Calculated properties

When the reaction ScCp3(g) + 5/2 [AlI3]2(g) + 8 H2(g) → Al3Sc(s) + 2 AlCp(g) + CpH(g) + 15 HI(g) is calculated with r²SCAN+rVV10//rev-vdW-DF2 (remark: this method missed its lab check, putting depositions too far uphill), the electronic energy of reaction is 20.66 eV, the free energy of reaction, ΔG_r, at 200 °C and a partial pressure of 1 bar for each gas is 15.23 eV, the free energy of reaction, ΔG_r, at 300 °C and a partial pressure of 1 bar for each gas is 14.22 eV and the free energy of reaction, ΔG_r, at 400 °C and a partial pressure of 1 bar for each gas is 13.23 eV.
We ran rev-vdW-DF2 on the reaction 5 Al(C2H5)3(g) + TiI4(g) → TiAl(s) + 4 Al(C2H5)2I(g) + 7 C2H2(g) + 21/2 H2(g) (remark: this method missed its lab check, putting depositions too far uphill) and found that its electronic energy of reaction is 20.48 eV, its free energy of reaction, ΔG_r, at 200 °C and a partial pressure of 1 bar for each gas is 8.25 eV, its free energy of reaction, ΔG_r, at 300 °C and a partial pressure of 1 bar for each gas is 6.22 eV and its free energy of reaction, ΔG_r, at 400 °C and a partial pressure of 1 bar for each gas is 4.17 eV.
We ran rev-vdW-DF2 on the reaction TaCp(CO)4(g) + 3/2 [AlCl3]2(g) + 5 H2(g) → Al3Ta(s) + CpH(g) + 4 CO(g) + 9 HCl(g) (remark: this method missed its lab check, putting depositions too far uphill) and found that its electronic energy of reaction is 13.67 eV, its free energy of reaction, ΔG_r, at 200 °C and a partial pressure of 1 bar for each gas is 8.88 eV, its free energy of reaction, ΔG_r, at 300 °C and a partial pressure of 1 bar for each gas is 7.93 eV and its free energy of reaction, ΔG_r, at 400 °C and a partial pressure of 1 bar for each gas is 6.99 eV.
When the reaction NiCp(NO)(g) + 4 SiH3Cl(g) → NiSi2(s) + 2 SiCl2(g) + 2 C2H2(g) + CO(g) + 5 H2(g) + NH3(g) is calculated with rev-vdW-DF2 (remark: this method missed its lab check, putting depositions too far uphill), the electronic energy of reaction is 3.76 eV, the free energy of reaction, ΔG_r, at 200 °C and a partial pressure of 1 bar for each gas is -0.45 eV, the free energy of reaction, ΔG_r, at 300 °C and a partial pressure of 1 bar for each gas is -1.26 eV and the free energy of reaction, ΔG_r, at 400 °C and a partial pressure of 1 bar for each gas is -2.08 eV.
We ran RPBE//rev-vdW-DF2 on the reaction Ru(C6H6)(chd)(g) + 1/3 O3(g) → Ru(s) + 2 C6H6(g) + H2O(g) (chd: 1,3-cyclohexadiene) (remark: this method missed its lab check, putting depositions too far uphill) and found that its electronic energy of reaction is -4.19 eV, its free energy of reaction, ΔG_r, at 200 °C and a partial pressure of 1 bar for each gas is -5.40 eV, its free energy of reaction, ΔG_r, at 300 °C and a partial pressure of 1 bar for each gas is -5.64 eV and its free energy of reaction, ΔG_r, at 400 °C and a partial pressure of 1 bar for each gas is -5.88 eV.
We ran RPBE//rev-vdW-DF2 on the reaction W((CH3)3CN)2(N(CH3)2)2(g) + H2(g) → W(s) + 2 CH3C(CH2)CH3(g) + 2 CH3NCH2(g) + 2 NH3(g) (remark: this method missed its lab check, putting depositions too far uphill) and found that its electronic energy of reaction is 1.38 eV, its free energy of reaction, ΔG_r, at 200 °C and a partial pressure of 1 bar for each gas is -1.95 eV, its free energy of reaction, ΔG_r, at 300 °C and a partial pressure of 1 bar for each gas is -2.62 eV and its free energy of reaction, ΔG_r, at 400 °C and a partial pressure of 1 bar for each gas is -3.27 eV.
We ran RPBE//rev-vdW-DF2 on the reaction 5 Mo((CH3)3CN)2(N(CH3)2)2(g) + 3 SiCl4(g) → Mo5Si3(s) + 10 CH3C(CH2)CH3(g) + 10 CH3NCH2(g) + 4 H2(g) + 5 N2(g) + 12 HCl(g) (remark: this method missed its lab check, putting depositions too far uphill) and found that its electronic energy of reaction is 18.23 eV, its free energy of reaction, ΔG_r, at 200 °C and a partial pressure of 1 bar for each gas is -9.12 eV, its free energy of reaction, ΔG_r, at 300 °C and a partial pressure of 1 bar for each gas is -14.03 eV and its free energy of reaction, ΔG_r, at 400 °C and a partial pressure of 1 bar for each gas is -18.96 eV.
We ran RPBE//rev-vdW-DF2 on the reaction 10/3 RhAl(s) + [RhCl(CO)2]2(g) → 4/3 Al2O3(s) + 2/3 AlCl3(s) + 16/3 Rh(s) + 4 C(s) (remark: this method missed its lab check, putting depositions too far uphill) and found that its electronic energy of reaction is -6.31 eV, its free energy of reaction, ΔG_r, at 200 °C and a partial pressure of 1 bar for each gas is -4.34 eV, its free energy of reaction, ΔG_r, at 300 °C and a partial pressure of 1 bar for each gas is -3.94 eV and its free energy of reaction, ΔG_r, at 400 °C and a partial pressure of 1 bar for each gas is -3.55 eV.
When the reaction 13/3 AlH3(N(CH3)3)(g) + TiBr4(g) → Al3Ti(s) + 4/3 AlBr3(g) + 13/3 N(CH3)3(g) + 13/2 H2(g) is calculated with r²SCAN+rVV10//rev-vdW-DF2 (remark: this method missed its lab check, putting depositions too far uphill), the electronic energy of reaction is -0.62 eV, the free energy of reaction, ΔG_r, at 200 °C and a partial pressure of 1 bar for each gas is -4.73 eV, the free energy of reaction, ΔG_r, at 300 °C and a partial pressure of 1 bar for each gas is -5.53 eV and the free energy of reaction, ΔG_r, at 400 °C and a partial pressure of 1 bar for each gas is -6.33 eV.
We ran r²SCAN+rVV10//rev-vdW-DF2 on the reaction Ir(C2H4)2(acac)(g) + 0.05072 (CH3)3CNH2(g) → Ir(s) + 19/23 Hacac(g) + 0.2246 CH3CCH(g) + 2 C2H4(g) + 0.05072 HCN(g) + 8/23 CO(g) (Hacac: acetylacetone (enol), acac: acetylacetonate) (remark: this method missed its lab check, putting depositions too far uphill) and found that its electronic energy of reaction is 0.87 eV, its free energy of reaction, ΔG_r, at 200 °C and a partial pressure of 1 bar for each gas is -1.19 eV, its free energy of reaction, ΔG_r, at 300 °C and a partial pressure of 1 bar for each gas is -1.58 eV and its free energy of reaction, ΔG_r, at 400 °C and a partial pressure of 1 bar for each gas is -1.96 eV.
When the reaction Mo((CH3)3CN)2Cl2(g) + 2 AlH3(N(CH3)3)(g) → Mo(s) + 2 AlCl(g) + 3/2 CH3C(CH2)CH3(g) + 2 N(CH3)3(g) + 2 HCN(g) + 5 H2(g) is calculated with rev-vdW-DF2 (remark: this method missed its lab check, putting depositions too far uphill), the electronic energy of reaction is 6.85 eV, the free energy of reaction, ΔG_r, at 200 °C and a partial pressure of 1 bar for each gas is -0.42 eV, the free energy of reaction, ΔG_r, at 300 °C and a partial pressure of 1 bar for each gas is -1.74 eV and the free energy of reaction, ΔG_r, at 400 °C and a partial pressure of 1 bar for each gas is -3.07 eV.
When the reaction CoCp(CO)2(g) + 2/3 Si3H8(g) → CoSi2(s) + 5/2 C2H2(g) + 2 CO(g) + 8/3 H2(g) is calculated with optB88-vdW//rev-vdW-DF2 (remark: this method missed its lab check, putting depositions too far uphill), the electronic energy of reaction is 5.17 eV, the free energy of reaction, ΔG_r, at 200 °C and a partial pressure of 1 bar for each gas is 1.25 eV, the free energy of reaction, ΔG_r, at 300 °C and a partial pressure of 1 bar for each gas is 0.53 eV and the free energy of reaction, ΔG_r, at 400 °C and a partial pressure of 1 bar for each gas is -0.20 eV.
We ran r²SCAN+rVV10//rev-vdW-DF2 on the reaction 1/2 NiSi(s) + Si2Cl6(g) → 1/2 NiSi2(s) + 3/2 SiCl4(g) (remark: not checked against measurements) and found that its electronic energy of reaction is -0.21 eV, its free energy of reaction, ΔG_r, at 200 °C and a partial pressure of 1 bar for each gas is -0.48 eV, its free energy of reaction, ΔG_r, at 300 °C and a partial pressure of 1 bar for each gas is -0.53 eV and its free energy of reaction, ΔG_r, at 400 °C and a partial pressure of 1 bar for each gas is -0.57 eV.
We ran optB88-vdW//rev-vdW-DF2 on the deposition of MoSi2(s) from MoF5(g) and 13/2 SiHCl3(g), releasing 13/4 SiCl4(g), 5/4 SiF4(g) and 13/2 HCl(g) (remark: this method missed its lab check, putting depositions too far uphill) and found that its electronic energy of reaction is -1.40 eV, its free energy of reaction, ΔG_r, at 200 °C and a partial pressure of 1 bar for each gas is -2.98 eV, its free energy of reaction, ΔG_r, at 300 °C and a partial pressure of 1 bar for each gas is -3.29 eV and its free energy of reaction, ΔG_r, at 400 °C and a partial pressure of 1 bar for each gas is -3.60 eV.
When the reaction IrH(PF3)4(g) + 1/2 Si2H6(g) → IrSi(s) + 4 PF3(g) + 2 H2(g) is calculated with r²SCAN+rVV10//rev-vdW-DF2 (remark: this method missed its lab check, putting depositions too far uphill), the electronic energy of reaction is 1.36 eV, the free energy of reaction, ΔG_r, at 200 °C and a partial pressure of 1 bar for each gas is -2.04 eV, the free energy of reaction, ΔG_r, at 300 °C and a partial pressure of 1 bar for each gas is -2.67 eV and the free energy of reaction, ΔG_r, at 400 °C and a partial pressure of 1 bar for each gas is -3.30 eV.
When the reaction RhH(CO)4(g) → Rh(s) + 7/4 C(s) + 2 CO2(g) + 1/4 CH4(g) is calculated with RPBE//rev-vdW-DF2 (remark: this method missed its lab check, putting depositions too far uphill), the electronic energy of reaction is -2.39 eV, the free energy of reaction, ΔG_r, at 200 °C and a partial pressure of 1 bar for each gas is -2.58 eV, the free energy of reaction, ΔG_r, at 300 °C and a partial pressure of 1 bar for each gas is -2.64 eV and the free energy of reaction, ΔG_r, at 400 °C and a partial pressure of 1 bar for each gas is -2.70 eV.
When the reaction Rh(MeCp)(chd)(g) → Rh(s) + cyclo[C(CH2)CHCHCHCH](g) + C6H6(g) + 3/2 H2(g) (chd: 1,3-cyclohexadiene) is calculated with optB88-vdW//rev-vdW-DF2 (remark: this method missed its lab check, putting depositions too far uphill), the electronic energy of reaction is 0.95 eV, the free energy of reaction, ΔG_r, at 200 °C and a partial pressure of 1 bar for each gas is -1.11 eV, the free energy of reaction, ΔG_r, at 300 °C and a partial pressure of 1 bar for each gas is -1.46 eV and the free energy of reaction, ΔG_r, at 400 °C and a partial pressure of 1 bar for each gas is -1.81 eV.
We ran r²SCAN+rVV10//rev-vdW-DF2 on the deposition of WSi2(s) from WCl6(g) and 7/2 SiH3N(CH3)2(g), releasing 3/2 SiCl4(g), 7/2 HN(CH3)2(g) and 7/2 H2(g) (remark: this method missed its lab check, putting depositions too far uphill) and found that its electronic energy of reaction is -4.28 eV, its free energy of reaction, ΔG_r, at 200 °C and a partial pressure of 1 bar for each gas is -6.29 eV, its free energy of reaction, ΔG_r, at 300 °C and a partial pressure of 1 bar for each gas is -6.72 eV and its free energy of reaction, ΔG_r, at 400 °C and a partial pressure of 1 bar for each gas is -7.15 eV.
We ran rev-vdW-DF2 on the reaction Ti(N(CH3)2)4(g) + 2 SiH3N(CH3)2(g) → TiSi2(s) + 6 CH3NCH2(g) + 6 H2(g) (remark: this method missed its lab check, putting depositions too far uphill) and found that its electronic energy of reaction is 7.51 eV, its free energy of reaction, ΔG_r, at 200 °C and a partial pressure of 1 bar for each gas is 0.73 eV, its free energy of reaction, ΔG_r, at 300 °C and a partial pressure of 1 bar for each gas is -0.45 eV and its free energy of reaction, ΔG_r, at 400 °C and a partial pressure of 1 bar for each gas is -1.64 eV.
When the reaction Cu(P(CH3)3)(acac)(g) + 9/2 [AlH(CH3)2]2(g) → CuAl2(s) + AlH2(acac)(g) + 6 Al(CH3)3(g) + P(CH3)3(g) + 7/2 H2(g) (acac: acetylacetonate) is calculated with rev-vdW-DF2 (remark: this method missed its lab check, putting depositions too far uphill), the electronic energy of reaction is 0.97 eV, the free energy of reaction, ΔG_r, at 200 °C and a partial pressure of 1 bar for each gas is -3.51 eV, the free energy of reaction, ΔG_r, at 300 °C and a partial pressure of 1 bar for each gas is -4.35 eV and the free energy of reaction, ΔG_r, at 400 °C and a partial pressure of 1 bar for each gas is -5.19 eV.
We ran RPBE//rev-vdW-DF2 on the reaction Rh(CH2CHCH2)(CO)2(g) + AlI3(g) + 1/2 H2(g) → RhAl(s) + CH3CHCH2(g) + 2 CO(g) + 3/2 I2(g) (remark: this method missed its lab check, putting depositions too far uphill) and found that its electronic energy of reaction is 1.42 eV, its free energy of reaction, ΔG_r, at 200 °C and a partial pressure of 1 bar for each gas is 0.17 eV, its free energy of reaction, ΔG_r, at 300 °C and a partial pressure of 1 bar for each gas is -0.09 eV and its free energy of reaction, ΔG_r, at 400 °C and a partial pressure of 1 bar for each gas is -0.34 eV.
We ran rev-vdW-DF2 on the reaction [ScBr3]2(g) → 2 ScBr3(s) (remark: this method missed its lab check, putting depositions too far uphill) and found that its electronic energy of reaction is -2.66 eV, its free energy of reaction, ΔG_r, at 200 °C and a partial pressure of 1 bar for each gas is -1.45 eV, its free energy of reaction, ΔG_r, at 300 °C and a partial pressure of 1 bar for each gas is -1.22 eV and its free energy of reaction, ΔG_r, at 400 °C and a partial pressure of 1 bar for each gas is -0.98 eV.
When the reaction 3 MoBr4(g) + 1/2 Si2Cl6(g) + 15/2 H2(g) → Mo3Si(s) + 12 HBr(g) + 3 HCl(g) is calculated with RPBE//rev-vdW-DF2 (remark: this method missed its lab check, putting depositions too far uphill), the electronic energy of reaction is 3.89 eV, the free energy of reaction, ΔG_r, at 200 °C and a partial pressure of 1 bar for each gas is 1.23 eV, the free energy of reaction, ΔG_r, at 300 °C and a partial pressure of 1 bar for each gas is 0.70 eV and the free energy of reaction, ΔG_r, at 400 °C and a partial pressure of 1 bar for each gas is 0.20 eV.
We ran optB88-vdW//rev-vdW-DF2 on the reaction Ni(CH2CHCH2)2(g) + AlI3(g) → NiAl(s) + 3 C2H2(g) + 1/2 H2(g) + 3 HI(g) (remark: this method missed its lab check, putting depositions too far uphill) and found that its electronic energy of reaction is 7.66 eV, its free energy of reaction, ΔG_r, at 200 °C and a partial pressure of 1 bar for each gas is 3.93 eV, its free energy of reaction, ΔG_r, at 300 °C and a partial pressure of 1 bar for each gas is 3.28 eV and its free energy of reaction, ΔG_r, at 400 °C and a partial pressure of 1 bar for each gas is 2.63 eV.